Simulation summary

## initially bare hexagonal La2O3(0001), after replacing 1.7 O per nm² by 2 Cl each, reaction O(surface) + 2 HCl(g) → 2 Cl(surface) + H2O(g), 1.20 nm² cell
r2SCAN+rVV10 results
remark: not checked against measurements
ΔE_r averaged over coverage from 0 to this value: -2.71 eV
ΔE_r averaged over the coverage interval starting at 0.8 nm⁻² and ending at this coverage: -2.73 eV

## Pd interstitial in hydrogenated amorphous silicon nitride (a-SiN:H, 20 at.% H), charge state q = +1, electron chemical potential at midgap, average over the cells' most stable sites
r2SCAN+rVV10 on r2SCAN geometries results
remark: not checked against measurements; the glass is a bond-switching model
solution energy referenced to bulk Pd: 2.08 eV
incorporation energy relative to an isolated Pd atom: -2.36 eV

## the gas-phase ligand exchange SnCl2 + SiH2I2 → SnClI + SiH2ClI
transition-state theory with Eckart tunneling on CCSD(T)//ωB97X-D3(BJ) results
remark: not checked against measurements; its basis overbinds saddles with such heavy atoms, so the barrier is probably too low
log10 rate constant (cm3 molecule-1 s-1, 100 °C, high-P limit): -20.6
log10 rate constant (cm3 molecule-1 s-1, 200 °C, high-P limit): -19.5
log10 rate constant (cm3 molecule-1 s-1, 300 °C, high-P limit): -18.8
log10 rate constant (cm3 molecule-1 s-1, 400 °C, high-P limit): -18.2

## ZrSi₂ in Cmcm, nitrogen atoms inserted at random interstitial positions, defect-to-lattice-site ratio 5.9:100
r2SCAN on PBEsol geometries results
remark: the interstitials may not be on their most stable site
approximate relative contribution of zirconium to the PDOS at E_F: 62 %
approximate relative contribution of silicon to the PDOS at E_F: 34 %
approximate relative contribution of nitrogen to the PDOS at E_F: 4 %

## the reaction CCHCHCHC* → CHCHCHC* + C* on Ru/Si-terminated CsCl-type RuSi(110) precovered with 14.4 Si per nm², 0.97 nm² cell
rev-vdW-DF2 results
remark: this method missed its lab check on clean surfaces' barriers; the barrier may be too high, as the path starts above the reactants' lowest state; the surface itself rearranges; the layer rearranges into a higher form than its reference, and a lower one may exist
difference in gas-referenced transition-state energy between the covered and clean surfaces (covered − clean): -0.86 eV

## initially clean, siloxane-terminated α-quartz SiO₂(0001) with 2.8 O/nm² replaced by Cl (2 Cl per O), reaction O(surface) + 2 HCl(g) → 2 Cl(surface) + H2O(g), 1.44 nm² surface cell
HSE06//r2SCAN+rVV10 results
remark: not checked against measurements; a rebuilt layer, which a real surface needn't reach
ΔE_r averaged over coverage from 0 to this value: -0.21 eV
ΔE_r averaged over the coverage interval starting at 1.4 nm⁻² and ending at this coverage: -0.53 eV

## reaction Co(tmeda)Cl2* + Si* → Co(tmeda)Cl* + SiCl* on Si-terminated CoSi2(111), tmeda: tetramethylethylenediamine
harmonic transition-state theory on rev-vdW-DF2 results
remark: this method missed its lab check on barriers; the barrier may be too low, as DFT didn't follow the whole path; a lower minimum lies just before the saddle
log₁₀(k_1/s⁻¹), forward step, per site with θ = 1 for each adsorbed reactant, T = 200 °C: 12.5
log₁₀(k_1/s⁻¹), forward step, per site with θ = 1 for each adsorbed reactant, T = 300 °C: 12.2
log₁₀(k_1/s⁻¹), forward step, per site with θ = 1 for each adsorbed reactant, T = 400 °C: 12.1

## sandwich of non-crystalline HfO₂ between tungsten (110) slabs enriched in oxygen by 6.2 atoms per nm², interstitial O (1.3 Å outside the electrode's outer plane; nearest its centre are O at 0.0 Å, W at 2.0 Å and W at 2.1 Å) in a stack
PBEsol on r2SCAN geometries results
remark: atoms' shifts narrowly missed their lab check; one small model of the interface; the stack has a lower, rebuilt form; includes a wider rearrangement of the stack
defect-induced initial-state O 1s core-level shift for one atom 2.9 Å from the defect center: 0.01 eV
defect-induced O 1s core-level binding energy shift (initial-state approximation, single atom at 3.0 Å from the defect centre, lower-valued of 2 groups there): -0.12 eV
defect-induced O 1s core-level binding energy shift (initial-state approximation, single atom at 3.0 Å from the defect centre, higher-valued of 2 groups there): 0.00 eV
defect-induced initial-state O 1s core-level shift for one atom 3.1 Å from the defect center: -0.42 eV
defect-induced initial-state W 4f core-level shift for one atom 3.2 Å from the defect center: -0.24 eV
defect-induced initial-state O 1s core-level shift for one atom 3.5 Å from the defect center: 0.11 eV